{"compound": "gas-phase reaction Ir(C5Me5)(chd) → Ir(chd) + C5Me5", "system": "chd: 1,3-cyclohexadiene", "method": "ωB97M(2)//PBE0-D3(BJ)", "remark": "not checked against measurements", "bond dissociation enthalpy at 298 K [kJ/mol]": 564.9}
{"compound": "cobalt monosilicide (CoSi)", "space_group": "P2_13", "system": "isolated [111] wire in vacuum, 0.42 nm in diameter,, 10 atoms/cell, cell formula Co5Si5", "method": "PBEsol on rescaled r2SCAN geometries", "remark": "partly reconstructed from the ideal cut; a lower magnetic state may have been missed", "density of states at the Fermi level [states/(eV atom)]": 0.990}
{"compound": "am-InGaZnO4", "system": "Ga atom (bonded to 4 O; 2.89 Å from the defect) at an O vacancy (charge 0; the missing O was bonded to 2 Ga and 1 Zn; nearest metals In at 2.1 Å, Zn at 2.1 Å, Ga at 2.2 Å, Ga at 2.9 Å and In at 3.2 Å)", "method": "HSE06 on r2SCAN geometries", "remark": "such values missed their lab check; a learned potential made the glass", "quadrupole coupling C_Q of ⁷¹Ga [MHz]": 18.4}
{"compound": "non-crystalline Al2O3 carrying 7.2 OH per nm² of surface", "system": "C atom (bonded to 2 H and 2 F) of intact adsorbed CH2F2, adsorbed at a surface density of 0.90 × 10¹⁴ per cm²", "method": "r2SCAN ΔSCF on r2SCAN+rVV10 geometries", "remark": "its lab check passed, but had no case like this; one small patch, and a learned potential made the glass; the surface is metastable, as it has a lower form; less sure, as electrons probably drifted into a level that the hole pulls down", "core-level C 1s binding energy (from the vacuum level of the adsorbate-free surface, calibrated to one measured line) [eV]": 295.80}
{"compound": "amorphous Si3N4 with 4.3 NH2 and 4.3 NH per nm²", "system": "reaction N-H* + Ti(NMe2)4 → N-Ti(NMe2)3* + HNMe2 (Ti(NMe2)4 = tetrakis(dimethylamido)titanium) at a full inhibitor layer of acetic acid (bound by AcOH + NH2* → C2H3O2* + NH3; 4.3 per nm²), less one molecule per cell,, 1.16 nm² cell, gas at 10 Pa", "method": "transition-state theory on HSE06-D3(BJ)//r2SCAN+rVV10", "remark": "not checked against measurements; from a constrained structure, not a true saddle; its edge-sharing tetrahedra may be unusually reactive; one patch of a glass that a learned potential made; the slab has a lower form; with estimated vibrations", "Arrhenius activation energy of the reaction from the adsorbed state (250 °C) [eV]": 0.98, "log10 of the rate constant of the reaction from the adsorbed state in s⁻¹ (250 °C)": 1.4, "log10 of the reverse rate constant in s⁻¹ (250 °C)": 10.6, "log10 of the reaction probability per collision (250 °C)": -10.1}
{"compound": "N2H4* → NH2NH* + H* on Mo(110) precovered with 8.0 O/nm²", "system": "slab area 1.12 × 10⁻¹⁴ cm² per cell", "method": "harmonic transition-state theory on RPBE//rev-vdW-DF2", "remark": "the barrier may be too high, as the path starts above the reactants' lowest state; any barrier to entering the layer is left out", "log10 of the reaction probability per collision from the gas (300 °C, if the layer doesn't block it)": -7.7}
{"compound": "Mg-doped rutile TiO2 with 1 Mg replacing Ti and 1 O vacancy per 8 formula units", "system": "most stable configuration found, (001)-oriented film, 0% in-plane biaxial strain, Cm symmetry, axes of the ideal rutile cell, a ≤ b, monodomain, fixed strain, 0 K", "method": "GGA-PBEsol", "remark": "the same calculation in r2SCAN+rVV10 missed its lab check; the cell is polar, so this may be a frozen ferroelectric's response; undoped rutile TiO2 comes out much too soft", "lowest principal static permittivity": 71.7, "middle principal static permittivity": 98.2, "highest principal static permittivity": 142}
{"compound": "clean Ru(0001) surface", "system": "reaction [C2H5S]* + HfCl4 → Cl* + [C2H5S]HfCl3 at a full inhibitor layer of ethanethiol (bound by EtSH → C2H5S* + ½ H2; 6.3 per nm²), less one molecule per cell,, at a gas pressure of 10 Pa, in a 1.57 nm² simulation cell", "method": "transition-state theory on rev-vdW-DF2//r2SCAN+rVV10", "remark": "not checked against measurements; no saddle was found; the products lie above the transition state; with estimated vibrations", "log10 of the net rate per site in s⁻¹, ignoring competing reactions (150 °C)": -9.2, "log10 of the net rate per site in s⁻¹, ignoring competing reactions (250 °C)": -6.3, "log10 of the net rate per site in s⁻¹, ignoring competing reactions (350 °C)": -4.4}
{"compound": "SiO2 in non-crystalline form", "system": "one H2O molecule, site of lowest insertion energy in one supercell, nearest atom of the unperturbed glass 2.69 Å from its center, tightest contact H–O 2.06 Å, thermal motion neglected", "method": "r2SCAN+rVV10", "remark": "a learned potential made the glass", "harmonic wavenumber of the guest with the glass held still (highest mode) [cm-1]": 3850, "harmonic wavenumber of the guest with the glass held still (2nd highest mode) [cm-1]": 3740, "harmonic wavenumber of the guest with the glass held still (3rd highest mode) [cm-1]": 1600, "harmonic wavenumber of the guest with the glass held still (4th highest mode) [cm-1]": 340, "harmonic wavenumber of the guest with the glass held still (5th highest mode) [cm-1]": 330, "harmonic wavenumber of the guest with the glass held still (6th highest mode) [cm-1]": 270}
{"compound": "a free-standing (001) film of 4 cation layers cut from polar orthorhombic (Pca21) HfO2", "system": "polar axis c, with 2 H2O taken up on each face per 26 Å² cell", "method": "r2SCAN on r2SCAN+rVV10 geometries", "remark": "not checked against measurements", "energy of the crystal that it was cut from relative to the bulk monoclinic (P21/c) phase [meV per cation]": 61.7}
{"compound": "In-Ga-Zn oxide (amorphous, 2:2:1 metal atomic ratio)", "system": "O atom (bonded to 1 In and 2 Ga; 2.71 Å from the defect) at interstitial H (charge -1; as H on metal; nearest metals Zn at 1.8 Å, In at 1.8 Å, Ga at 2.5 Å, Ga at 3.1 Å and In at 3.2 Å)", "method": "r²SCAN", "remark": "such values missed their lab check; a learned potential made the glass; usually not the lowest form at this charge", "quadrupole coupling C_Q of ¹⁷O [MHz]": 5.45, "field-gradient asymmetry η": 0.62}
{"compound": "model native oxide of W: a-WO3, 4.1 OH nm⁻²", "system": "reaction [C2H3O2]* + Hf(NMe2)4 → NMe2* + [C2H3O2]Hf(NMe2)3 (Hf(NMe2)4 = tetrakis(dimethylamido)hafnium) at a full inhibitor layer of acetic acid (bound by AcOH + OH* → C2H3O2* + H2O; 3.4 per nm²), at a gas pressure of 10 Pa, in a 1.46 nm² simulation cell", "method": "transition-state theory on optB88-vdW//r2SCAN+rVV10", "remark": "not checked against measurements; from a constrained structure, not a true saddle; may be too low, as electrons probably enter the slab's coarsely sampled conduction band; one patch of a glass that a learned potential made; with estimated vibrations", "log10 of the rate constant of the reaction from the adsorbed state in s⁻¹ (250 °C)": -6.2}
{"compound": "N-for-O substitution in amorphous Ga-Zn oxide with 2 Ga to every 1 Zn", "system": "O site, d(Ga–O) = 1.84, 1.86, 1.89 Å in the defect-free cell", "method": "DD-PBE0", "remark": "a learned potential made the glass; not checked against measurements, and a related check on crystals missed; a single hole may be bound too weakly; one site in one model", "transition level below conduction band (+1/0) [eV]": 2.02, "transition level below conduction band (0/-1) [eV]": 1.60, "transition level above valence band (+1/0) [eV]": 2.15, "transition level above valence band (0/-1) [eV]": 2.58}
{"compound": "reactant complex of the gas-phase ligand exchange Mo(CH2CHCH2)Cp(CO)2 + Zn(C2H5)2 → Mo(C2H5)Cp(CO)2 + Zn(CH2CHCH2)(C2H5)", "system": "spin singlet", "method": "ωB97X-D3(BJ)", "entropy at 298 K and 1 bar relative to the separated reactants [J/(mol K)]": -193.7, "Mo-Zn distance (additional bond between the two reactants) [Å]": 2.62, "Mo-Zn Mayer bond order (additional bond between the two reactants)": 0.38, "total Hirshfeld charge on the first reactant's atoms [e]": 0.03}
{"compound": "clean Cu(111) surface", "system": "tetrakis(ethylmethylamido)hafnium adsorbed on a full inhibitor layer of 3-hexyne (bound by hexyne → C6H9* + ½ H2; 2.7 per nm²), at a gas pressure of 10 Pa, in a 1.48 nm² simulation cell", "method": "transition-state theory on optB88-vdW//r2SCAN+rVV10", "remark": "not checked against measurements; with estimated vibrations", "log10 of the equilibrium fractional coverage by the intact molecule, ignoring reactions (250 °C)": -7.5}
{"compound": "tungsten (W)", "space_group": "Im-3m", "system": "Mo replacing W at the coherent twin interface with (112) twin plane", "method": "PBEsol on r2SCAN geometries", "remark": "not checked against measurements", "segregation energy (on the site nearest the fault plane, negative if bound) [eV]": -0.003, "segregation energy (on the lowest site near the fault, negative if bound) [eV]": -0.041}
{"compound": "porous organosilicate glass (SiCOH) with a CH3:Si ratio of 2:3 (Si27C18O45H54 model)", "system": "one NH3 molecule", "method": "r2SCAN on r2SCAN+rVV10 geometries", "remark": "not checked against measurements; the glass is a bond-switching model", "solution energy at the lowest site (from the free gas, negative if bound, median over 5 cells) [eV]": -0.22}
{"compound": "SiClF/MoSi2(110) (tetragonal phase, Mo/Si-terminated)", "method": "RPBE//rev-vdW-DF2", "remark": "the same calculation in rev-vdW-DF2 missed its lab check", "formation energy (against HF(g), SiH4(g), HCl(g) and H2(g)) [eV]": -2.16}
{"compound": "uncovered (-111) face of ZrO2 in the monoclinic phase", "system": "recoil ejection of O from the surface, PKA: outermost O with 2 O–Zr bonds to the surface, E_PKA = 10.6 eV, direction: outward normal, cell: 1.33 nm², temperature: 0 K, one trajectory", "method": "r2SCAN molecular dynamics", "rise of the O (at 56.7 fs) [Å]": 3.54, "rise of the O (at 69.41 fs) [Å]": 4.02}
{"compound": "gaseous chd", "system": "10 Pa in 100 Pa of N2, chd: 1,3-cyclohexadiene", "method": "unimolecular rate theory on CCSD(T)//PBE0-D3(BJ)", "remark": "the same calculation in ωB97M-V missed its lab check on main-group rates; faster routes may be missing", "log10 of an upper bound on the total one-step unimolecular decomposition rate in s⁻¹ (100 °C)": -27.9, "log10 of an upper bound on the total one-step unimolecular decomposition rate in s⁻¹ (200 °C)": -18.5, "log10 of an upper bound on the total one-step unimolecular decomposition rate in s⁻¹ (300 °C)": -12.3, "log10 of an upper bound on the total one-step unimolecular decomposition rate in s⁻¹ (400 °C)": -8.0, "temperature at which an upper bound on the total one-step unimolecular decomposition rate reaches 0.01 s⁻¹ [°C]": 615}
{"compound": "ruthenium aluminide (RuAl)", "space_group": "Pm-3m", "system": "O_i–O_i defect pair, CsCl type structure, 108-site supercell, 3.73 Å apart, sharing no host neighbours, each O beside 2 Al and 3 Ru", "method": "r²SCAN", "change in the relaxation volume on pairing [Å³]": 0.3, "largest displacement of a host atom [Å]": 0.32, "Bader charge of O [e]": -1.42, "shortest O-Al distance [Å]": 1.81}
{"compound": "In-Ga-Zn oxide (amorphous, 1:1:2 metal atomic ratio)", "system": "O atom (of a hydroxyl; neighbours Ga at 1.88 Å (which has 4 O), In at 2.15 Å (4 O); H at 0.966 Å; 0.97 Å from the defect) at interstitial H (charge -1; as a hydroxyl; nearest metals Ga at 2.4 Å, In at 2.6 Å, Zn at 2.9 Å, Ga at 3.1 Å and Ga at 3.3 Å)", "method": "LAK ΔSCF on r2SCAN geometries", "remark": "a learned potential made the glass; metals trap two of the electrons, and in HSE06 such forms are almost never as stable as charge +1; includes a lasting rearrangement of the glass; without the cell's charged background, about 0.2 eV higher per unit of positive charge", "core-level O 1s binding-energy shift (relative to its element's mean in the defect-free film) [eV]": 1.72}
{"compound": "am-In2O3", "system": "In atom (bonded to 6 O and 1 H; to 6 O without the defect; 2.02 Å from the defect) at interstitial H (charge -1; as H on metal; nearest metals In at 1.8 Å, In at 2.0 Å, In at 2.2 Å, In at 3.0 Å and In at 3.4 Å)", "method": "LAK on r2SCAN geometries", "remark": "such values missed their lab check, which had only other elements; a learned potential made the glass; usually not the lowest form at this charge; includes a lasting rearrangement of the glass", "quadrupole coupling C_Q of ¹¹⁵In [MHz]": -249}
{"compound": "diamond cubic Si", "space_group": "Fd-3m", "system": "interstitial Ar, neutral, 1e20 defects/cm³", "method": "r2SCAN + T-matrix and Boltzmann transport", "remark": "this method missed its lab check", "reduction of the lattice thermal conductivity at 300 K [%]": 48, "added thermal resistivity at 300 K [m K/kW]": 5.5}
{"compound": "pre-reaction complex of the gas-phase reaction Si(CH3)3(OCH3) + SiH3OH → Si(CH3)3(OSiH3) + CH3OH", "system": "singlet; second reactant: a molecular model of a lone silanol, in its smallest model; surface modeled: silica", "method": "PW6B95-D3(BJ)//ωB97X-D3(BJ)", "remark": "not checked against measurements", "enthalpy at 298 K relative to the separated reactants [kJ/mol]": -28.2}
{"compound": "reaction Ru(C6H6)(tmm)(g) → Ru(s) + 7 C(s) + 3 CH4(g)", "system": "tmm: trimethylenemethane", "method": "RPBE//rev-vdW-DF2", "remark": "this method missed its lab check, putting depositions too far uphill", "electronic reaction energy [eV]": -4.43, "reaction free energy with each gas at 1 bar (200 °C) [eV]": -5.63, "reaction free energy with each gas at 1 bar (300 °C) [eV]": -5.85, "reaction free energy with each gas at 1 bar (400 °C) [eV]": -6.06}
{"compound": "3C-silicon carbide", "space_group": "F-43m", "system": "point defect Zn_C, charge state +1, 3 unpaired electrons, free-carrier scattering neglected, defect concentration 1 × 10²⁰ cm⁻³", "method": "PBEsol (partly with r2SCAN force constants) + T-matrix and Boltzmann transport", "remark": "the same calculation in r2SCAN missed its lab check on dopants that give free carriers; the defect's scattering is probably a little low; leaves out scattering by the defect's spin or reorientation; may not be converged in the phonon mesh; from a small supercell, whose images affect the defect strongly", "reduction of the lattice thermal conductivity at 300 K [%]": 60, "added thermal resistivity at 300 K [m K/kW]": 3.2}
{"compound": "reactant complex of the gas-phase protolysis WH2Cp2 + HCl → WH2CpCl + CpH", "system": "spin singlet", "method": "ωB97M-V//ωB97X-D3(BJ)", "remark": "not checked against measurements", "enthalpy at 298 K relative to the separated reactants [kJ/mol]": -33.5}
{"compound": "HF-induced splitting of Ge(SiH3)(OH)2-SiH3 (SiGe model cluster) at its Ge–Si bond with H3O⁺ as co-reactant under aqueous conditions", "system": "3 more waters included explicitly, 1 mol dm⁻³ etchant with its components already associated, proceeds associatively", "method": "PBE0-D3(BJ)/SMD//B3LYP-D4", "remark": "this method missed its lab check; the change with temperature is unreliable; ωB97M-V's barriers for Ge and SiGe are far above those from measured etch rates", "log10 of the Eyring rate per bond in s⁻¹ (80 °C, 1 mol/L of preassociated etchant)": -12.1}
{"compound": "CH3CH(CH3)NC(CH3)NC(CH)CH3(a) → CH3CH(CH3)NCCH3(a) + CH3C(CH)N(a), NiAl(110), Al/Ni termination", "method": "rev-vdW-DF2", "remark": "not checked against measurements", "reaction energy (each species adsorbed separately) [eV]": 0.27}
{"compound": "thermal ALD of NiSi on Ni/Si-terminated NiSi(111) from Ni(iPr-amd)2, then SiH3Cl", "system": "doses: 10 Pa for 2 s then 100 Pa for 10 s, with 5 s purges, iPr-amd: N,N'-diisopropylacetamidinate", "method": "a mean-field microkinetic model on optB88-vdW//rev-vdW-DF2 (worse than guessing on published processes)", "remark": "this model missed its lab check; growth from the precursor alone may be false; the precursor already loosens a ligand as it lands; the model has no sink for the precursor's carbon, so any that stays limits growth; some by-products' volatility is assumed; no growth of NiSi, with solid SiC favoured; that may be false, as this functional puts deposition too far uphill; not yet steady", "net Ni growth per cycle (100 °C) [atoms/nm²]": 0.0080, "net Si growth per cycle (100 °C) [atoms/nm²]": 0.0090}
{"compound": "wz-ZnO:Li,Al with 25% Li and 25% Al as percentages of all cation sites", "system": "zero stress, one Zn24Li12Al12O48 special quasirandom structure (SQS), single-domain", "method": "HSE", "remark": "not checked against measurements", "elastic constant C11 [GPa]": 173, "elastic constant C12 [GPa]": 79, "elastic constant C13 [GPa]": 73, "elastic constant C33 [GPa]": 175, "elastic constant C44 [GPa]": 47}